Calculated properties

transition-state theory on rev-vdW-DF2//r2SCAN+rVV10 run on amorphous SiO₂ surface with an OH density of 4.1 nm⁻², Mo(CO)6 adsorbed on a full inhibitor layer of butyl(dimethylamino)dimethylsilane (bound by SiMe2(nBu)(NMe2) + H* → SiC6H15* + C2H7N; 2.1 per nm²), less one molecule per cell,, surface cell area 1.45 nm², p = 10 Pa (remark: not checked against measurements; one patch of a glass that a learned potential made; the slab has a lower form; with estimated vibrations) finished: lg θeq for molecular adsorption at 250 °C, with no reactions considered = -8.8
transition-state theory on rev-vdW-DF2//r2SCAN+rVV10 run on amorphous HfO2 with 6.7 OH per nm², H2O adsorbed on a full inhibitor layer of trichloro(propyl)silane (bound by Si(nPr)Cl3 + H* → SiC3H7Cl2* + HCl; 2.5 per nm²), 1.19 nm² cell, gas at 10 Pa (remark: r2SCAN+rVV10 missed its lab check on layers' densities and losses; one patch of a glass that a learned potential made) finished: lg θeq for molecular adsorption at 250 °C, with no reactions considered = -6.2
transition-state theory on r2SCAN+rVV10 run on pristine Ru(0001), (cyclopentadienyl)trimethoxohafnium adsorbed on a full inhibitor layer of aniline (bound by aniline → C6H6N* + ½ H2; 1.9 per nm²), less one molecule per cell,, surface cell area 1.57 nm², p = 10 Pa (remark: not checked against measurements; with estimated vibrations) finished: lg θeq for molecular adsorption at 250 °C, with no reactions considered = -0.1
transition-state theory on ωB97M-V//r2SCAN+rVV10 run on amorphous Al₂O₃ surface with an OH density of 7.2 nm⁻², (tert-butyl)phosphine adsorbed, surface cell area 1.11 nm², p = 10 Pa (remark: not checked against measurements; one patch of a glass that a learned potential made; the slab has a lower form) finished: lg θeq for molecular adsorption at 250 °C, with no reactions considered = -4.8